Computed values

Crystal & Symmetry & System & Method & Smallest-magnitude principal component of the carbon-13 HFC tensor [MHz] & ¹³C hyperfine tensor eigenvalue with the second-largest absolute value [MHz] & ¹³C hyperfine tensor eigenvalue with the largest absolute value [MHz] & Part of the ¹³C hyperfine constant a$_{iso}$ due to core-electron spin polarization [MHz] \\
\hline
4H-SiC & P6$_{3}$mc, #186 & vacancy–arsenic defect pair ($\mathrm{v_{C}}$–$\mathrm{As_{Si}}$), 4H polytype, charge 0, spin 1/2, on the hexagonal site of Si and the quasi-cubic site of C, about Cs symmetry, nucleus: C with 4 Si at 1.87 to 1.91 Å, 4.8 Å from the atom with the most spin, mean of 2 alike & HSE06 & 28.3 & 28.7 & 39.2 & -3.20 \\